DFT results

DFT-r2SCAN gives monoclinic La₈NiAg₂ in C2/m a cell volume per atom of 30.4 Å³ per atom. DFT-r2SCAN gives tetragonal YTiGe in I4/mmm an Y 4d contribution to N(EF) in states per eV per Y atom of 0.44, a Ti 3d contribution to N(EF) in states per eV per Ti atom of 0.69, a Ge 4s contribution to N(EF) in states per eV per Ge atom of 0.004 and a Ge 4p contribution to N(EF) in states per eV per Ge atom of 0.083.